Compound, Space group, Case, Method, Remark, Mean electron mass [electron masses]
Ga5AlP2As4, Cm, -, AM05, -, 0.08
Bi2Te3 (bismuth(III) telluride), R3m, "two-dimensional crystal, 2 layers", HSE06+D3, -, 0.09
RbInSeS, P2/m, -, PBEsol, -, 0.16
K2PbSeTe, P21/m, -, PBEsol+D3(BJ), -, 0.37
Sr4SnSiO8, F222, -, PBEsol, -, 0.43
In2TaNbO8, P2, -, HSE06, -, 1.09
NaMgCuF6, P312, -, r2SCAN+rVV10, doubtful, 5.51
PbCdBr2I2, C2/m, "two-dimensional crystal, 2 layers", rVV10, -, 0.36